Simulation summary

We ran r²SCAN on the copper mercury oxide Cu₂HgO₄ (I4₁/a) (at 600 K) and found that its lattice thermal conductivity is 2.8 W/(m K), its isotopically pure lattice thermal conductivity is 2.8 W/(m K), its lattice thermal conductivity in 100 nm grains is 2.3 W/(m K), its lattice thermal diffusivity is 0.81 mm²/s, its isochoric heat capacity is 3.47 MJ/(m³ K) and its heat capacity weighted anharmonic linewidth percent of frequency is 3.9.